According to PBEsol, a (110) film of InLiO (about 9 Å thick (on the ordered crystal's own axes), with Tl for the outermost In) (remark: doubtful) has an E_vac − E_F of 4.24 eV.